Within ωB97X-D3(BJ), gaseous ZrCpH2⁺ (singlet, cation of: (cyclopentadienyl)dihydridozirconium) is found to have a Hirshfeld partial charge on zirconium of 0.94 e, a Hirshfeld charge on the Cp ligand of 0.33 e and a q$_{Hirshfeld}$ of each terminal H on the central Zr of -0.13 e.
Within HSE06 on r2SCAN+rVV10 geometries, Sn-doped antipolar o-HfO$_{2}$ (Pbca) with Sn on 3.12% of cation sites and 3.12% of O sites vacant without charge compensation (fully relaxed, single Hf$_{31}$SnO$_{62}$ SQS) (remark: not checked against measurements) is found to have an energy difference from the polar Pca2_1 phase, E − E(Pca2_1) of -2.7 meV per formula unit.
Within transition-state theory on optB88-vdW//r2SCAN+rVV10 (no better than guessing on published processes), the initial uptake of bis(ethylcyclopentadienyl)ruthenium after the inhibitor aniline (100 Pa; a full layer wherever it stays) on bare TiN(100) versus amorphous Si3N4 with 4.3 NH2 and 4.3 NH per nm² (precursor at 10 Pa) (remark: r2SCAN+rVV10 missed its lab check on sticking probabilities; first steps on ideal surfaces, not a film's selectivity; one patch of a glass that a learned potential made; the slab has a lower form; this approach missed its lab check on selectivity; uptake on Si3N4 is rough; uptake on TiN(100) may be too low) is found to have a decimal log of the ratio of uptake rates on TiN(100) and on Si$_{3}$N$_{4}$ at 150 °C of -10.7, a decimal log of the ratio of uptake rates on TiN(100) and on Si$_{3}$N$_{4}$ at 250 °C of -8.5 and a decimal log of the ratio of uptake rates on TiN(100) and on Si$_{3}$N$_{4}$ at 350 °C of -7.1.
The reaction Si-H* + SiHCl3 → Si-SiHCl2* + HCl (ligand exchange on a hydrogen-ended surface) on Si(100)-2×1 with both atoms of every dimer capped by a single H (A = 1.18 nm² per surface cell) was studied in transition-state theory on HSE06-D3(BJ)//r2SCAN+rVV10 (remark: not checked against measurements), where its log10(k/s⁻¹) from the adsorbed state at 300 °C equals -3.4 and its log10(k/s⁻¹) from the adsorbed state at 400 °C equals -1.0.
The threading edge (a-type) dislocation in InN (P63mc) (Burgers vector 1/3⟨11-20⟩, line along [0001], glide plane (1-100), core structure: 5/7 ring, dipole array with cores 19 Å apart) was studied in DFT-r2SCAN (remark: not checked against measurements; the cell has little or no gap, so it may not be converged), where its θ$_{min}$ (dislocation core) equals 77 deg and its max. bond angle in the core region equals 136 deg.
C on O's site next to interstitial H in beta-Ga2O3 (C2/m) (charge +3, at a 3-fold site of O, C1 but nearly Cs symmetry, local vibrational mode: the highest of 5, mainly a stretch of C-H) was studied in DFT-r2SCAN, where its KE(defect H)/KE(mode) equals 0.93 and its KE(defect C)/KE(mode) equals 0.07.
the elementary step CH$_{3}$NH$_{2}$* + * → CH$_{3}$* + NH$_{2}$* on Si-terminated Mo$_{3}$Si(110) was studied in optB88-vdW//rev-vdW-DF2 (remark: not checked against measurements), where its Δ$_{r}$E for separately adsorbed species equals -0.46 eV.
A freestanding 0.22 nm (111) film of iridium (Ir) (Fm$\bar{3}$m) (1 ML thick) was studied in DFT-r2SCAN (remark: the relaxation wasn't fully converged; magnetic here, unlike the bulk, perhaps spuriously), where its N(E$_{F}$) equals 1.49 states/(eV atom).